With r2SCAN, we obtain for an O atom (bonded to 3 Ga; 2.79 Å from the defect) at interstitial H (charge -1; as a hydroxyl; nearest metals Ga at 2.4 Å, Ga at 2.5 Å, Zn at 2.8 Å, Ga at 2.9 Å and Ga at 3.0 Å) in a-Ga-Zn-O (cation ratio Ga:Zn = 5:1) (remark: such values missed their lab check; a learned potential made the glass; metals trap two of the electrons; includes a lasting rearrangement of the glass) a quadrupole coupling C_Q of ¹⁷O of 5.37 MHz and a field-gradient asymmetry η of 0.36.